TiTaCN (R3m), (11-20) surface, 9.2 Å film by DFT-PBEsol → specific surface energy 3.19 J m-2
MoPd5 (P-62m), (10-10) surface, 8.3 Å film by EAM (force field) → specific surface energy 1.61 J m-2
magnesium beryllium selenide MgBeSe₂ (P3m1, trigonal), (112̄0) facet, d_slab = 5.8 Å by DFT-PBEsol → specific surface energy 0.39 J m-2
Zr-Rh-Co-Ga compound Zr₃RhCo₂Ga₃ (P6̄2m, hexagonal), (101̄0) facet, d_slab = 6.0 Å by HSEsol (remark: doubtful: it includes the strain energy of another functional's geometry) → specific surface energy 2.49 J m-2
Ba-Mg-Au compound Ba₂MgAu (R3m, rhombohedral), (112̄0) facet, d_slab = 14.2 Å by DFT-PBEsol → specific surface energy 0.48 J m-2
indium gallium antimonide InGaSb₂ (Pmc2₁, orthorhombic), (1 1 0) facet, d_slab = 11.6 Å by DFT (LDA) (remark: doubtful: it includes the strain energy of another functional's geometry) → specific surface energy 0.50 J m-2
sodium lithium zinc oxide NaLiZnO₂ (C2/m, monoclinic), (1 0 0) facet, d_slab = 15.8 Å by r2SCAN+D3(BJ) → specific surface energy 0.77 J m-2
L12 TiCo₃, (3 1 1) facet, d_slab = 5.3 Å by MEAM (force field) → specific surface energy 2.68 J m-2